Calculated properties

Calculations on cleavage through a sheet of Bi on Cu sites in the (111) plane of Cu (space group Fm-3m) (6.03 Bi per nm² or 1 per 3 primitive cells of the plane, neutral cell, cut between atomic planes 2.06 Å apart) with RPBE on rescaled r2SCAN geometries (remark: the same calculation in r2SCAN missed its lab check; the guests by themselves already part the crystal) yield a change in the relaxed work of separation per Bi atom (its segregation energy from the crystal to the new surface, negative if it embrittles) of -1.79 eV and a relative change in the relaxed work of separation (from the pure crystal's) of -73.6 %.